baddeleyite-type HfO2, zirconium-on-hafnium substitution next to hydrogen at an interstitial site (Zr_{Hf}–H_{i}), charge 0, spin 1/2, about C1 symmetry, nucleus: Zr with 7 O at 2.14 to 2.25 Å and 1 H at 2.34 Å, part of the defect and with the most spin
functional: r2SCAN on HSE06 geometries
remark: not checked against measurements; this charge is never the stable one
quadrupole coupling eQVzz/h of ⁹¹Zr: 16.6 MHz

CTi in #225, chlorine at an interstitial site (Cl_{i}), another low-energy configuration, substitutional Cl on the C sublattice with the ejected C left off-lattice, Cl with 6 Ti and 5 C neighbors and 0.05 Å from the closest C site of the perfect crystal
functional: PBEsol on rescaled r2SCAN geometries
remark: not checked against measurements; the lowest interstitial has a host atom off its site, which may take a high barrier to reach
relative energy (above r2SCAN's most stable site, which has Cl next to 6 Ti and 4 C, host C displaced off the lattice sites; without zero-point energy): 0.22 eV

Si vacancy close to the SiO2/strained Si0.5Ge0.5(001) interface (in-plane lattice constant of Si), distance into Si0.5Ge0.5 from interface 1: 2.2 Å, first coordination shell of 2 Ge and 2 Si
functional: HSE06
remark: one site in one model; this method missed its lab check
vertical level above valence band of Si0.5Ge0.5 (charge -1 to -2): 0.88 eV
relaxation energy after the vertical transition (charge -1 to -2): 0.20 eV
vertical level above valence band of Si0.5Ge0.5 (charge -2 to -1): 0.36 eV
relaxation energy after the vertical transition (charge -2 to -1): 0.32 eV
mass-weighted displacement ΔQ between the charge states (-1/-2): 4.6 amu^½ Å

antipolar Pbca-HfO2 with 6.25% of the host cations replaced by erbium and 1.56% of the oxygen sites left vacant to compensate, epitaxial constraint: polar phase (001), biaxial strain +2%, orientation of lowest energy for this phase, 1 SQS, Hf30Er2O63
functional: r2SCAN+rVV10
effective coordination number of Er: 6.9
mean bond length of Er: 2.293 Å
effective coordination number of Hf: 6.6
mean bond length of Hf: 2.140 Å
effective coordination number of O: 3.4
mean bond length of O: 2.144 Å

bare β-Ga2O3 (010) surface, Si atom (bonded to 2 N and 2 C) of intact adsorbed SiMe2(NMe2)2, adsorbed at a surface density of 0.73 × 10¹⁴ per cm²
functional: r2SCAN+rVV10
remark: the surface is metastable, as it has a lower form; at best metastable, as a reacted form is lower
bond length Si-N: 1.83 Å
shortest bond length Si-C: 1.85 Å
longest bond length Si-C: 1.88 Å
height above the adsorbate-free surface's top heavy atom: 2.7 Å

Zn-Sn codoped zincblende GaN with 16.7% and 16.7% of the cations replaced, respectively, zero external stress, random alloy modelled by one Ga32Zn8Sn8N48 SQS
functional: r2SCAN+rVV10
remark: not checked against measurements
energy relative to the wurtzite phase: -8.1 meV per formula unit

gaseous WCl5(SMe), name: pentachloro(methanethiolato)tungsten
functional: G0W0@ωB97X-D3(BJ)//ωB97X-D3(BJ)
remark: not checked against measurements
binding energy of occupied level 13 (counted from the highest, with levels of like energy grouped): 15.5 eV
binding energy of occupied level 14 (counted from the highest, with levels of like energy grouped): 15.9 eV
binding energy of occupied level 15 (counted from the highest, with levels of like energy grouped): 21.0 eV
binding energy of occupied level 16 (counted from the highest, with levels of like energy grouped): 24.7 eV
binding energy of occupied level 17 (counted from the highest, with levels of like energy grouped): 24.8 eV
binding energy of occupied level 18 (counted from the highest, with levels of like energy grouped): 25.1 eV

A-La2O3, silicon-on-lanthanum substitution next to a lanthanum monovacancy (Si_{La}–V_{La}), charge -2, C1 but nearly Cs symmetry, atom: the defect's Si, with 4 O as neighbours
functional: r2SCAN
single-atom (Einstein) wavenumber (stiffest axis, with all other atoms held): 658 cm-1
single-atom (Einstein) wavenumber (middle axis, with all other atoms held): 617 cm-1
single-atom (Einstein) wavenumber (softest axis, with all other atoms held): 586 cm-1

hydroxylated α-cristobalite SiO2(101) (single silanols, 4.9 OH/nm²), reaction O-P(NMe2)2* + H2O → O-P(NMe2)(OH)* + HNMe2 (co-reactant's ligand exchange; following O-H* + P(NMe2)3 → O-P(NMe2)2* + HNMe2; the grafted P is bonded to one O of the surface), in-plane supercell area of 1.63 nm²
functional: transition-state theory on HSE06-D3(BJ)//r2SCAN+rVV10 with a ωB97M-V cluster correction
remark: r2SCAN+rVV10 missed its lab check on barriers; a higher saddle may lie on the way; a lower path may exist
log10 of the rate constant of crossing the barrier in s⁻¹ (from the adsorbed state, 300 °C): -2.3
log10 of the rate constant of crossing the barrier in s⁻¹ (from the adsorbed state, 400 °C): 0.1

a shorted capacitor of tetragonal (P4mm) KNbO3 (001) between Au(001) electrodes, 16 cation planes thick, ending in NbO2 below and KO above, fcc Au strained to fit the film, abrupt single-domain model, polarized toward the top interface, reached by spontaneous reversal from the opposite polarity
functional: r2SCAN+rVV10
remark: not checked against measurements; sensitive to the k-mesh; a band edge is near the Fermi level in r2SCAN+rVV10, so carriers may spill into the film
out-of-plane electric field in the film (negative if it opposes the polarization): 4.2 MV/cm

tetragonal (P42/nmc) Hf0.5Zr0.5O2 with Al on 6.25% of the cation sites and P on 6.25% of the cation sites, stress-free, one quasi-random Hf14Zr14Al2P2O64 cell
functional: HSE06
remark: the same calculation in r2SCAN+rVV10 missed its lab check; the tetragonal cell is distorted, and is tetragonal only on average
mean static permittivity (at fixed strain): 28.1
lowest principal static permittivity (at fixed strain): 20.2
middle principal static permittivity (at fixed strain): 29.0
highest principal static permittivity (at fixed strain): 35.2

As2Se3 in non-crystalline form, reaction Se-Se + H2O → Se-OH + H-Se of one molecule with one Se-Se bond, one bond chosen as typical (2.37 Å), attacked Se coordinated by 1 Se and 1 As, leaving Se by 1 Se and 1 As, angle to the bond 101°
functional: r2SCAN+rVV10
remark: not checked against measurements; a learned potential made the glass
energy of the molecule beside the bond before it reacts (relative to the free gas and the empty glass): -0.30 eV

single Ni dopant replacing a host atom 3.0 Å under the Mo(100) surface
functional: r2SCAN+rVV10 on rescaled rev-vdW-DF2 geometries
remark: the same calculation in rev-vdW-DF2 missed its lab check on pure metals
substitution energy (Ni taken from ferromagnetic solid Ni, Mo returned to solid Mo): 1.11 eV

O vacancy with added 2 H near the interface of SiO2 on the polar faces of 4H-SiC, 5.0 Å into the amorphous SiO2 from interface 1, the Si face (0001) of 4H-SiC against SiO2
functional: HSE06
remark: one site in one model; shallow levels aren't counted
stable charge across the gap of 4H-SiC: 0.00 e

am-In2O3, O atom (bonded to 4 In at 2.09 to 2.34 Å), quenched, defect-free, sample ID 7
functional: HSE06 on r2SCAN geometries
remark: such values missed their lab check; a learned potential made the glass
quadrupole coupling C_Q of ¹⁷O: -2.24 MHz

a-In-Zn-O (cation ratio In:Zn = 1:3), O atom (bonded to 5 Zn; 3.91 Å from the defect) at interstitial H (charge -1; as a hydroxyl; nearest metals Zn at 2.3 Å, Zn at 2.5 Å, Zn at 2.7 Å, In at 2.7 Å and In at 2.7 Å)
functional: LAK on r2SCAN geometries
remark: such values missed their lab check; a learned potential made the glass; it may ionize in a larger cell; metals trap two of the electrons, and in HSE06 such forms are almost never as stable as charge +1
quadrupole coupling C_Q of ¹⁷O: 2.67 MHz